DFT results

Q: What does DFT (r2SCAN) give for GaRuCoCr (F-43m)?
A: The Im ε_inter at ħω = 3 eV is 26 and the Im ε_inter at ħω = 5 eV is 9.2.

Task: estimate the DFT (r2SCAN) result for La3FeSn (Pm-3m).
Answer: Im ε_inter at ħω = 0.5 eV 42, Im ε_inter at ħω = 0.75 eV 26, Im ε_inter at ħω = 1 eV 22, Im ε_inter at ħω = 1.25 eV 23, Im ε_inter at ħω = 1.5 eV 24 and Im ε_inter at ħω = 2 eV 21

Q: What does DFT (r2SCAN) give for Au₇MgSr₂ (P-4m2)?
A: The Im ε_inter at ħω = 0.5 eV is 83, the Im ε_inter at ħω = 0.75 eV is 42, the Im ε_inter at ħω = 1 eV is 26, the Im ε_inter at ħω = 1.25 eV is 17, the Im ε_inter at ħω = 1.5 eV is 15 and the Im ε_inter at ħω = 2 eV is 9.4.

Task: estimate the DFT (r2SCAN) result for Ga₆RhSr (P4/mmm).
Answer: Im ε_inter at ħω = 0.5 eV 72, Im ε_inter at ħω = 0.75 eV 56, Im ε_inter at ħω = 1 eV 40, Im ε_inter at ħω = 1.25 eV 26, Im ε_inter at ħω = 1.5 eV 20 and Im ε_inter at ħω = 2 eV 19